Hg6S2Se3Te [P-4m2]
functional: r²SCAN
length of lattice vector a: 4.380 Å
unit-cell edge length c: 18.38 Å

Ba2CN2Br2 [C2/m]
functional: GGA-PBEsol
atomic volume: 26 Å3/atom

Hf3TiC2N2 [C2/m], neutral V_Hf (site 3 of 4), 48-atom supercell
functional: rev-vdW-DF2
density of states N(E) averaged over approximately EF ± 0.4 eV: 0.237 states/eV per atom

Ti2Co3Al3 [P4mm], neutral V_Al (12-fold site), 32-site supercell, all Δμ = 0 relative to the elemental phases
functional: r²SCAN
energy of formation: 2.2 eV